r2SCAN meta-GGA gives AsGeLaO6 (P312) a ΔHf of -2.30 eV/atom.
GGA-PBEsol gives GeSc (Cmcm) a ΔHf of -0.91 eV/atom.
r²SCAN+rVV10 gives PtGeS (P213) a ΔHf of -0.67 eV/atom.
r2SCAN meta-GGA gives N9Zr7 (C2/m) a ΔHf of -1.83 eV/atom.
r2SCAN meta-GGA gives O2TeY2 (I4/mmm) a ΔHf of -3.25 eV/atom.
r2SCAN meta-GGA predicts that Al2B6Ni20V (F-43m) has a ΔHf of -0.36 eV/atom.
Experiment gives B2O3 (amorphous) a formation enthalpy of -299.84 kcal/mol (298 K, glass). r2SCAN meta-GGA predicts that B2O3 (C2/c) has a ΔHf of -2.51 eV/atom.
r²SCAN+U predicts that MoNa2O3 (P-1) has a ΔHf of -2.00 eV/atom.